Simulation summary

GaAlBP3 (space group P3m1) by DFT (PBEsol) → computed lowest direct band-gap energy E$_{dir}$ 1.067 eV
Hf1 O6 Ru1 Sr2 (space group I4/m, tetragonal), ε$_{biax}$ = -2% in the (100) plane by DFT (PBEsol) → lattice parameter c 7.879 Å, mass density 7.381 g/cc, nearest-neighbor distance averaged over all atoms 2.085 Å, minimum distance from Hf to its nearest neighbors 2.004 Å, largest Hf–ligand distance in the first coordination shell 2.043 Å, relative change in the (100) interplanar spacing 1.801 %
Ta1 Ti1 W2 (space group P4/mmm, tetragonal) by MS2 → ΔE$_{f}$ 0.0 eV/atom
Cd4 Mg1 S6 Zn1 (space group P3m1, trigonal) by r2SCAN meta-GGA → effective mass of electrons 0.19 mₑ